| Crystal | Case | Functional | Remark | E_vac(modified) − E_vac(unmodified), each relative to the potential deep in the slab [eV] |
|---|---|---|---|---|
| siloxane-bridged α-quartz SiO2(0001) with 7.0 HBr/nm² adsorbed on the bare surface | surface area of 1.44 nm² per cell | rev-vdW-DF2//r2SCAN+rVV10 | a rebuilt layer, which a real surface needn't reach | -0.58 |
| GaN(0001) at 3 F per 4 top-layer Ga, in which 1.0 N atoms per nm² have each been replaced by 3 F | surface area of 1.05 nm² per cell | r2SCAN+rVV10 | a rebuilt layer, which a real surface needn't reach; the polar slab has an unscreened field | -0.47 |
| O/Si0.5Ge0.5(100)-p(2×2) (buckled dimers) at 6.5 O nm⁻², from the clean surface | surface area of 1.23 nm² per cell | r2SCAN+rVV10 | a rebuilt layer, which a real surface needn't reach; one random arrangement of the alloy; this method missed its lab check on level shifts | -0.44 |
| β-phase Si3N4(0001) with 6.0 NH2 and 6.0 NH per nm² and 5.3 HF per nm² adsorbed on it | surface area of 1.50 nm² per cell | RPBE//r2SCAN+rVV10 | - | 0.43 |
| anatase TiO2(001) with 1.6 O nm⁻² substituted by S, starting from the clean surface | surface area of 1.28 nm² per cell | HSE06//r2SCAN+rVV10 | the starting surface has a lower form | 0.73 |
| Si(100) 2×1 with both atoms of every dimer bearing one Br, and F in place of 1.7 Br per nm² | surface area of 1.18 nm² per cell | rev-vdW-DF2//r2SCAN+rVV10 | r2SCAN+rVV10 missed its lab check on level shifts | 0.15 |
| diamond(111), with one H on each top C atom, after adsorbing 1.1 HCl per nm² | surface area of 0.88 nm² per cell | r2SCAN+rVV10 | a rebuilt layer, which a real surface needn't reach; this method missed its lab check on level shifts | 0.37 |
| hydroxylated monoclinic ZrO2(001), with 7.5 bridging OH per nm², after adsorbing 0.9 HF per nm² | 1.07 nm² cell | r2SCAN+rVV10 | - | 0.06 |
| Br-covered 4H-SiC(11-20) (bare starting surface, 3.7 Br nm⁻²) | surface area of 1.07 nm² per cell | HSE06//r2SCAN+rVV10 | r2SCAN+rVV10 missed its lab check on level shifts | 0.42 |
| Cl-terminated Ge(111) (one Cl per top Ge atom) with 3.2 Cl per nm² additionally adsorbed | surface area of 1.25 nm² per cell | RPBE//r2SCAN+rVV10 | a rebuilt layer, which a real surface needn't reach; r2SCAN+rVV10 missed its lab check on level shifts | 0.27 |
| HF-treated Al2O3(1-102) (alpha phase, bare before treatment, 0.8 molecules adsorbed per nm²) | surface area of 1.22 nm² per cell | r2SCAN+rVV10 | - | 0.28 |